First-principles data

[r²SCAN] triclinic Ti2GeO2 in P1: mass density = 5.37 g/cc, decomposition energy (negative if stable) = 91 meV/atom, energy of cohesion = 5.99 eV per atom, DOS at the Fermi level = 0.29 per eV per atom
[r²SCAN] orthorhombic Ga7Al4As11 (gallium aluminum arsenide) in Imm2: ΔE_f = -0.5 eV per atom
[r²SCAN] monoclinic ZrTa2O6 (zirconium tantalum oxide) in P21/c: atomic volume = 12 Å3/atom
[r2SCAN+rVV10] monoclinic InAlSnO4 (indium aluminum tin oxide) in P21/c: net spin moment = 0.0 μB/atom
[r2SCAN+rVV10] MoS3 in Cm: computed minimum direct band gap = 1.64 eV
[r²SCAN] orthorhombic Ti11B18C2 in Immm: mass density = 4.64 g/cc, decomposition energy (negative if stable) = 65 meV/atom, energy of cohesion = 6.78 eV per atom, DOS at the Fermi level = 0.16 per eV per atom
[HSE] Cd4MnFe4Al6S20 in R-3m: computed energy gap = 1.1 eV
[r2SCAN+rVV10] CuCoCr2Te6 in P-4m2: ΔE_f = -0.3 eV per atom
[r2SCAN+U] monoclinic NiFe2SiO6 in P21/c: mass density = 4.43 g/cc, decomposition energy (negative if stable) = 53 meV/atom
[r²SCAN] tetragonal RbCuMnSe2 (rubidium copper manganese selenide) in I-4m2, (001) slab: specific surface energy = 0.3 J m-2
[r²SCAN] orthorhombic LiCd2InTe4 (lithium cadmium indium telluride) in Pmn21, (110) slab: specific surface energy = 0.2 J m-2
[r²SCAN] tetragonal Mn18Be8AlSi27 (manganese beryllium aluminum silicide) in P4mm: mass density = 5.33 g/cc, decomposition energy (negative if stable) = 15 meV/atom, energy of cohesion = 4.30 eV per atom, DOS at the Fermi level = 0.21 per eV per atom
[r²SCAN] hexagonal TiC (titanium carbide) in P63/mmc: computed energy gap = 0.0 eV
[r²SCAN] monoclinic InVO4 (indium vanadium oxide) in P21: net spin moment = 0.0 μB/atom
[r²SCAN] tetragonal intermetallic CrAgAl2 in P4mm: mass density = 5.74 g/cc, decomposition energy (negative if stable) = 52 meV/atom, energy of cohesion = 3.50 eV per atom, DOS at the Fermi level = 0.30 per eV per atom
[r²SCAN] triclinic intermetallic MgHfMn2 in P1: mass density = 7.36 g/cc, decomposition energy (negative if stable) = 54 meV/atom, energy of cohesion = 3.72 eV per atom, DOS at the Fermi level = 0.66 per eV per atom
[the RPA on formation and cohesion (on r2SCAN's orbitals)] Ti5Fe3C in P4/mmm: cohesive energy in the random-phase approximation = 5.18 eV per atom
[r2SCAN+rVV10] trigonal ZnMnCrTe3 (zinc manganese chromium telluride) in P3m1: ΔE_f = -0.5 eV per atom
[HSE] rhombohedral Ca2Cu2Te3 (calcium copper telluride) in R-3m: computed energy gap = 1.9 eV
[r²SCAN] monoclinic Cs5Ge2TeS6 in P21/c: mass density = 3.60 g/cc, decomposition energy (negative if stable) = 11 meV/atom, energy of cohesion = 3.35 eV per atom
[r²SCAN] GaTi3N2 in P63/mmc: computed energy gap = 0.0 eV
[GGA-PBEsol] orthorhombic FeNi2Ge2As in Pnma: atomic volume = 13 Å3/atom
[r²SCAN] Cu3ZrO4 in P1: mass density = 6.17 g/cc, decomposition energy (negative if stable) = 75 meV/atom, energy of cohesion = 5.31 eV per atom, DOS at the Fermi level = 0.07 per eV per atom
[r²SCAN] CsInCl3 in Fm-3m, (210) surface (remark: perhaps lowered by a distortion): specific surface energy = 0.2 J m-2
[LDA, by the generalised Bloch theorem] orthorhombic intermetallic Fe9Ga7 in Cmmm: spin-spiral modulation wavelength with generalized Bloch boundary conditions = 10 Å
[r2SCAN+rVV10] Zn3O2Se in Cmc21: ΔE_f = -1.3 eV per atom
[r2SCAN+rVV10] rhombohedral KGa3Te8Cl12 in R32: mass density = 3.65 g/cc, decomposition energy (negative if stable) = 10 meV/atom, energy of cohesion = 2.90 eV per atom
[r²SCAN] monoclinic CaC2 (calcium carbide) in P2/m: ion-clamped dielectric constant (r²SCAN) = 6.41
[PBEsol+DMFT at 600 K with a fixed double counting, paramagnetic] tetragonal CaCoCH in P42/mmc, double counting: fixed, bands: pbesol, kelvin: 600: PM-state E_gap (DMFT) = 0.0 eV, effective mass enhancement from dynamical mean-field theory = 1.60, DMFT Sommerfeld coefficient per mole of formula units = 10.1 mJ/(mol K²), maximum single-axis long-lived local moment of the paramagnetic phase from DMFT = 0.35 μ_B, largest instantaneous local magnetic moment along one axis from DMFT = 1.42 μ_B
[r²SCAN] monoclinic intermetallic LaCu2Au4 in Pc: computed energy gap = 0.0 eV
[r2SCAN+rVV10] orthorhombic WMo2N6 (tungsten molybdenum nitride) in Cmcm: computed minimum direct band gap = 1.27 eV
[r²SCAN] orthorhombic GdIrO3 (gadolinium iridium oxide) in Pnma: ΔE_f = -2.2 eV per atom